Compound  Symmetry  Method  Remark  Lowest zone-center optical phonon frequency (negative if imaginary) [cm⁻¹]
cobalt nickel palladium silicide Co4NiPd3Si4  #121  r²SCAN  doubtful  15.48